Simulation summary

Crystal & Space group & Method & Remark & Calculated energy band gap [eV] \\
\hline
KSr2Cr4P4 & C2/m & r2SCAN+rVV10 & - & 0.00 \\
Ca2WTeO8 & P2/c, no. 13 & r2SCAN & - & 3.39 \\
Pt7IrO15F & Pm & B3LYP & - & 1.18 \\
Er6IrI10 & P-1 & HSE06 & 4f levels left out & 0.51 \\